Computed values

At the r2SCAN+rVV10 level, CaICl [C2/m] shows an elastic constant C11 of 16.2 GPa, an elastic constant C12 of 10.8 GPa, an elastic constant C13 of 10.3 GPa, an elastic constant C22 of 42.0 GPa, an elastic constant C23 of 9.6 GPa and an elastic constant C33 of 29.1 GPa. At the r2SCAN+rVV10 level, C16H23NO8 [P1] shows an elastic constant C45 of 3.8 GPa, an elastic constant C46 of -2.0 GPa and an elastic constant C56 of -1.6 GPa. According to r2SCAN+U, Ni3Mo2O8(SeO3) [No. 2] has an elastic constant C11 of 224 GPa, an elastic constant C12 of 67.2 GPa, an elastic constant C13 of 86.5 GPa, an elastic constant C22 of 220 GPa, an elastic constant C23 of 83.0 GPa and an elastic constant C33 of 210 GPa. At the DFT (r2SCAN) level, BeZnGe2As4 [No. 82] shows an elastic constant C11 of 121 GPa, an elastic constant C12 of 49.3 GPa, an elastic constant C13 of 49.0 GPa, an elastic constant C33 of 123 GPa, an elastic constant C44 of 63.3 GPa and an elastic constant C66 of 62.9 GPa. According to DFT (r2SCAN), LiZnPS4 [I-4] has an elastic constant C16 of -3.6 GPa. At the DFT (r2SCAN) level, Ti2Fe [Cmcm] shows an elastic constant C44 of 87.4 GPa, an elastic constant C55 of 54.8 GPa and an elastic constant C66 of 76.3 GPa. According to DFT (r2SCAN), RuZn15 [No. 187] has an elastic constant C11 of 162 GPa, an elastic constant C12 of 75.1 GPa, an elastic constant C13 of 80.4 GPa, an elastic constant C33 of 177 GPa and an elastic constant C44 of 42.9 GPa. At the r2SCAN+rVV10 level, BiAs2S4 [No. 1] shows an elastic constant C44 of 14.3 GPa, an elastic constant C55 of 15.0 GPa, an elastic constant C66 of 16.0 GPa, an elastic constant C14 of 0.2 GPa, an elastic constant C15 of 7.7 GPa and an elastic constant C16 of -7.8 GPa. At the DFT (r2SCAN) level, La2ZrTiIr2 [Ibam] shows an elastic constant C11 of 143 GPa, an elastic constant C12 of 78.6 GPa, an elastic constant C13 of 76.1 GPa, an elastic constant C22 of 121 GPa, an elastic constant C23 of 76.8 GPa and an elastic constant C33 of 141 GPa. At the DFT (r2SCAN) level, LaPd6Te2 [No. 107] shows an elastic constant C11 of 118 GPa, an elastic constant C12 of 77.5 GPa, an elastic constant C13 of 76.6 GPa, an elastic constant C33 of 136 GPa, an elastic constant C44 of 20.1 GPa and an elastic constant C66 of 31.5 GPa. At the DFT (r2SCAN) level, Li3NbO4 (lithium orthoniobate) [No. 12] shows an elastic constant C44 of 84.5 GPa, an elastic constant C55 of 68.4 GPa, an elastic constant C66 of 19.4 GPa, an elastic constant C15 of 26.5 GPa, an elastic constant C25 of 22.5 GPa and an elastic constant C35 of 5.5 GPa. According to r2SCAN+U, CaFeGaO4 [Cmcm] has an elastic constant C44 of 12.7 GPa, an elastic constant C55 of 30.5 GPa and an elastic constant C66 of 28.1 GPa. At the DFT (r2SCAN) level, Sr5Ga6 [No. 65] shows an elastic constant C11 of 82.9 GPa, an elastic constant C12 of 20.9 GPa, an elastic constant C13 of 20.2 GPa, an elastic constant C22 of 48.5 GPa, an elastic constant C23 of 24.6 GPa and an elastic constant C33 of 54.6 GPa. At the DFT (r2SCAN) level, Y3MgPd2 [P4/mmm] shows an elastic constant C11 of 114 GPa, an elastic constant C12 of 52.8 GPa, an elastic constant C13 of 54.6 GPa, an elastic constant C33 of 53.8 GPa, an elastic constant C44 of 31.0 GPa and an elastic constant C66 of 30.3 GPa. At the DFT (r2SCAN) level, Y4Mg3Ru2 [No. 10] shows an elastic constant C11 of 76.0 GPa, an elastic constant C12 of 45.0 GPa, an elastic constant C13 of 31.6 GPa, an elastic constant C22 of 79.2 GPa, an elastic constant C23 of 37.9 GPa and an elastic constant C33 of 72.5 GPa. At the r2SCAN+rVV10 level, La4AsP2S [Imma] shows an elastic constant C44 of 33.6 GPa, an elastic constant C55 of 33.4 GPa and an elastic constant C66 of 77.3 GPa.